{"compound": "Zr2Sn2S7Se", "space_group": "P3m1, no. 156", "method": "rVV10", "enthalpy of formation [eV atom⁻¹]": -1.07}
{"compound": "La2In2SeS5", "space_group": "Cm", "method": "optPBE-vdW", "reciprocal of the direction-averaged inverse hole effective mass [m_0]": 1.002}
{"compound": "PtCd15", "space_group": "P-6m2, no. 187", "method": "optPBE-vdW", "cell volume per atom [A^3/atom]": 21.9}
{"compound": "RbKH2S2O6", "space_group": "P1, no. 1", "system": "+1.5% [001] uniaxial strain", "method": "PBEsol+D3", "calculated smallest valence-to-conduction band gap at the same k-point [eV]": 4.907}